O-vacancy defect near the SiO₂–4H-SiC(112̄0) interface, distance to interface 1 = 4.9 Å, in a-SiO₂, Si coordination number 2 | HSE06 (remark: one site in one model; not converged with the cell's size; this method missed its lab check; includes rebonding) | mass-weighted distortion ΔQ (+2/0): 19.7 amu^½ Å